[PBEsol + Boltzmann transport] AlTi2C MAX phase in No. 194 (remark: the same calculation in r2SCAN missed its lab check): ρ_a(673 K), phonon-limited = 23.0 μΩ cm, electrical resistivity due to phonon scattering at 673 K, current along c = 89.0 μΩ cm, ρ_ph,avg at 673 K (average over directions) = 30.6 μΩ cm
[r²SCAN+rVV10] perovskite-type GdScO3, (001) film at +3% biaxial strain, space group Cc, pseudocubic axes a ≤ b (remark: not checked against measurements): mean Sc polar displacement ⟨u_a⟩ = 0.142 angstrom, average polar displacement of Sc along b = 0.142 angstrom, average Sc polar off-centering along c = 0.117 angstrom, P_ionic from formal oxidation states = 62.0 μC/cm2
[rev-vdW-DF2] the reaction AlH(CH3)F* → Al(CH3)F* + H* on Al-terminated Al3Ta(110) (remark: this method missed its lab check; the top lies below the separated reactants or products): activation barrier relative to the adsorbed reactant = 0.62 eV, transition-state energy referenced to the vapor-phase reactant = -1.40 eV
[r²SCAN+rVV10] slab model of the orthorhombic Pca21 ZrO2 (110) surface (free-standing, 8 cation layers), polar axis c, with 1 NH3 taken up on each face per 37 Å² cell (remark: not checked against measurements): expansion (+) or contraction (−) of the 1–2 cation layer spacing relative to bulk (numbering starts at the outermost layer, both faces averaged) = -7.5 %, expansion (+) or contraction (−) of the 2–3 cation layer spacing relative to bulk (numbering starts at the outermost layer, both faces averaged) = 3.3 %, expansion (+) or contraction (−) of the 3–4 cation layer spacing relative to bulk (numbering starts at the outermost layer, both faces averaged) = -2.0 %, expansion (+) or contraction (−) of the 4–5 cation layer spacing relative to bulk (numbering starts at the outermost layer, both faces averaged) = 1.1 %
[r2SCAN] amorphous In-Ga mixed oxide with a molar In-to-Ga ratio of 1:1, Ga atom (bonded to 4 O; 2.92 Å from the defect) at interstitial H (charge -1; as a hydroxyl; nearest metals Ga at 2.4 Å, In at 2.6 Å, Ga at 2.9 Å, Ga at 3.0 Å and Ga at 3.1 Å) (remark: such values missed their lab check; a learned potential made the glass; metals trap two of the electrons, and in HSE06 such forms are almost never as stable as charge +1; includes a lasting rearrangement of the glass): NQCC C_Q for Ga-71 = 17.3 MHz, EFG asymmetry parameter η = 0.53
[rev-vdW-DF2//r²SCAN+rVV10] initially bare a-InGaZnO4 with 7.7 HBr adsorbed per nm², reaction HBr(g) → HBr(surface, split or whole), 1.16 nm² cell (remark: not checked against measurements; a rebuilt layer, which a real surface needn't reach; one patch of a glass that a learned potential made): mean differential reaction energy over the range from zero to this coverage = -1.69 eV, avg. reaction energy, initial coverage 6.0 nm⁻², final coverage as stated = -1.08 eV
[RPBE//r²SCAN+rVV10] H-saturated Si(100)-(2×1) dimer surface, one H per dimer atom, reaction Si-H* + SiMe3(OEt) → Si-SiMe3* + EtOH (ligand exchange on a hydrogen-ended surface), 1.18 nm² cell (remark: not checked against measurements): activation energy from the adsorbed state = 2.28 eV, saddle-point energy relative to the separated reactants = 2.58 eV, reverse activation energy from the adsorbed products = 1.32 eV, max(E_j − E_i) over all states i and later states j of the reaction path, including the desorbed state = 2.58 eV
[HSE06-D3(BJ)//r²SCAN+rVV10] a-HfO2 slab with 6.7 surface OH per nm², reaction [C6H6N]* + Hf(OtBu)4 → OtBu* + [C6H6N]Hf(OtBu)3 (Hf(OtBu)4 = tetrakis(tert-butoxo)hafnium) at a full inhibitor layer of aniline (bound by aniline + OH* → C6H6N* + H2O; 4.2 per nm²), less one molecule per cell,, 1.19 nm² cell (remark: not checked against measurements; one patch of a glass that a learned potential made): reaction energy to the adsorbed products, relative to the separated reactants = 0.83 eV, reaction energy between isolated reactants and isolated products = 0.25 eV